DFT results

ordered TiGe0.5Si0.5 in Pmma; LDA; heat of formation -0.44 eV/atom
MoN5Nb4 in P-6m2; PET-MAD-S 1.6 (machine-learned potential); heat of formation -1.16 eV/atom
AuBa2 in Amm2; GGA-PBEsol; heat of formation -0.44 eV/atom
Sr6AlFeO2 in Fm-3m; N12; heat of formation -0.79 eV/atom
AuGaSTe in I2_12_12_1; GGA-PBEsol; heat of formation -0.23 eV/atom
AlGe2InLa in P3m1; r²SCAN; heat of formation -0.47 eV/atom
Fr2H6K3Rb in Cm; r²SCAN+D3(BJ)-ATM+SOC; heat of formation -0.27 eV/atom
AuIn4Ni3 in Im-3m; GGA-PBEsol; heat of formation -0.05 eV/atom